{"formula": "C49-TiSi2(021), Si termination, with O in a subsurface interstitial site", "case": "axes a < c < b, the most weakly bound atom of an adsorbed layer of 4.9 O atoms/nm² (4 per cell), with the others left on the surface, most stable site up to 2.37 Å deep", "xc": "r2SCAN+rVV10 on rescaled rev-vdW-DF2 geometries", "remark": "the same calculation in rev-vdW-DF2 missed its lab check on pure metals; the real surface would probably be partly covered by its own adatoms", "energy relative to O on the surface [eV]": 2.06}
{"formula": "δ-Ni2Si(100), Ni termination, with O in a subsurface interstitial site", "case": "axes b < a < c, 1.9 O atoms/nm², most stable site 2.15 to 4.3 Å deep", "xc": "r2SCAN+rVV10 on rescaled rev-vdW-DF2 geometries", "remark": "the same calculation in rev-vdW-DF2 missed its lab check on pure metals", "energy relative to O on the surface [eV]": 2.82}